DFT results

Calculations on TiPt6Pd (No. 123) with PET-OMAD-S (machine-learned potential) (remark: without LO-TO splitting) yield a highest zone-center phonon of 203 cm⁻¹.